clean Cu(110) surface, band of the symmetric C-H stretch of CH3 bonded to N (2 modes per cell) at the reacting site after the step SiMe3(NMe2) → SiMe3* + NMe2*, 1.1 nm² cell
functional: rev-vdW-DF2
remark: the product may have lower forms
mean length of the bonds involved in the stretch: 1.107 Å

Si(100)-(2×1), with one H on each dimer atom, band of the antisymmetric N-C stretch of CH2 bonded to C and N (mixed with the rock of CH3 bonded to C; rock of CH2 bonded to C and N; 6 modes per cell) at the reacting site after the step Si-H* + Hf(NEt2)4 → Si-Hf(NEt2)3* + HNEt2, 1.2 nm² cell
functional: r²SCAN+rVV10
remark: the product may have lower forms
mean length of the bonds involved in the stretch: 1.453 Å
k_∥ (Cartesian, interatomic, along the bond): 18.7 eV/Å²
proportion of the band due to the named motion: 35 %

amorphous InGaZnO4 with 6.9 OH per nm², band of the Hf-O stretch of O bonded to Hf and two Zn (mixed with the symmetric Zn-O stretch of O bonded to Hf and two Zn; one mode per cell) at the reacting site before the step O-H* + O-HfCl3* → (O)2HfCl2* + HCl (earlier: HfCl4 binds at O-H and loses Cl as HCl), 1.2 nm² cell
functional: r²SCAN+rVV10
remark: one small patch, and a learned potential made the glass
mean length of the bonds involved in the stretch: 1.924 Å
k_∥ (Cartesian, interatomic, along the bond): 20.8 eV/Å²
proportion of the band due to the named motion: 74 %

α-cristobalite SiO2(101) with 4.9 single silanols per nm², band of the O-H stretch of hydrogen-bonded OH bonded to Hf (one mode per cell) at the reacting site after the step O-Hf(C5H5)(NMe2)(OH)* + H2O → O-Hf(C5H5)(OH)2* + HNMe2 (earlier: HfCp(NMe2)3 binds at O-H and loses NMe2 as HNMe2, then H2O replaces the grafted group's NMe2 with OH, releasing HNMe2), 1.6 nm² cell
functional: DFT (PBEsol)
remark: the product may have lower forms
mean length of the bonds involved in the stretch: 0.987 Å

clean Mo(110) surface, band of the B-Cl stretch of Cl bonded to B and Mo (mixed with the symmetric Mo-B stretch of B bonded to two Cl and three Mo; one mode per cell) at the reacting site after the step BCl3 → BCl2* + Cl*, 1.1 nm² cell
functional: r²SCAN+rVV10
remark: the product may have lower forms
mean length of the bonds involved in the stretch: 1.849 Å
k_∥ (Cartesian, interatomic, along the bond): 9.2 eV/Å²
proportion of the band due to the named motion: 54 %

OH-covered monoclinic HfO2(-111) (2.3 terminal OH nm⁻², 2.3 bridging OH nm⁻²), band of the antisymmetric Ru-C stretch of CH bonded to two C and Ru (one mode per cell) at the reacting site after the step O-H* + Ru(EtCp)(dmpd) → O-Ru(EtCp)* + Hdmpd (dmpd = 2,4-dimethylpentadienyl), 1.3 nm² cell
functional: r²SCAN+rVV10
remark: the product may have lower forms
mean length of the bonds involved in the stretch: 2.136 Å
k_∥ (Cartesian, interatomic, along the bond): 7.8 eV/Å²
proportion of the band due to the named motion: 34 %

bare Ru(0001), band of the antisymmetric C-H stretch of CH3 bonded to Ga (4 modes per cell) at the reacting site after the step GaMe3 → GaMe2* + Me*, 1.0 nm² cell
functional: rev-vdW-DF2
remark: the product may have lower forms
mean length of the bonds involved in the stretch: 1.101 Å

amorphous Si3N4 with 4.3 NH2 and 4.3 NH per nm², band of the antisymmetric Si-C stretch of CH3 bonded to Si (mixed with the rock of CH3 bonded to Si; the lower in wavenumber of 2 such; 2 modes per cell) at the reacting site after the step N-H* + SiMe3(NMe2) → N-SiMe3* + HNMe2, 1.2 nm² cell
functional: rev-vdW-DF2
remark: one small patch, and a learned potential made the glass; the product may have lower forms
mean length of the bonds involved in the stretch: 1.885 Å